DFT results

crystal & symmetry & system & functional & integrated spin magnetization in the atom's Voronoi volume [electrons] \\
\hline
monoclinic hafnia & P2₁/c & Sr_Hf–Cuᵢ, charge 0, spin 1/2, about C1 symmetry, nucleus: Hf with 7 O at 2.04 to 2.24 Å and 1 Cu at 2.55 Å, 2.55 Å from the atom with the most spin & PBEsol on HSE06 geometries & -0.005 \\
4H-SiC & P63mc & As on Si's site next to Ti on Si's site, 4H polytype, charge 0, spin 1/2, on the hexagonal site of Si and the quasi-cubic site of Si, about Cs symmetry, nucleus: Si with 4 C at 1.84 to 1.91 Å, 3.0 Å from the atom with the most spin & DD-PBE0 on HSE06 geometries & 0.010 \\